| Crystal | Case | Theory | Remark | Thermochemical threshold energy at 0 K [eV] |
|---|---|---|---|---|
| the gas-phase dissociative electron attachment e⁻ + Cu(nacnac)(N2) → Cu(N2)⁻ + nacnac | nacnac: N,N'-dimethyl-2,4-pentanediiminato | PBE0-D3(BJ)//ωB97X-D3(BJ) | not checked against measurements | 2.91 |